Computed values

SevenNet-l3i5 (machine-learned potential) run on (1 0 1)-oriented tetragonal silver aluminium selenide surface [No. 84], 17.2 Å slab finished: γ_surf = 0.28 J/m2
r2SCAN run on (1 1 0)-oriented orthorhombic Y2PdGe surface [No. 38], 11.5 Å slab finished: γ_surf = 1.11 J/m2
r2SCAN+D3(BJ) run on (1 0 1)-oriented tetragonal Mg5Y surface [No. 123], 13.3 Å slab finished: γ_surf = 1.09 J/m2
PET-MAD-S 1.6 (machine-learned potential) run on (0 0 1)-oriented tetragonal La3Zn2 surface [No. 139], 9.5 Å slab finished: γ_surf = 0.71 J/m2
r2SCAN run on (0 0 1)-oriented orthorhombic Zr3Sn surface [No. 63], 7.7 Å slab finished: γ_surf = 1.57 J/m2
r2SCAN+rVV10 run on (1 0 0)-oriented tetragonal CoPt2Ni surface [No. 139], 7.5 Å slab (remark: doubtful: it includes the strain energy of another functional's geometry) finished: γ_surf = 2.59 J/m2
LDA run on (11-20)-oriented hexagonal Zr4AsN2S surface [No. 187], 5.1 Å slab (remark: doubtful: it includes the strain energy of another functional's geometry) finished: γ_surf = 1.99 J/m2
r2SCAN+rVV10 run on (0 0 1)-oriented tetragonal Ta2Nb2Mn surface [No. 139], 8.1 Å slab finished: γ_surf = 3.14 J/m2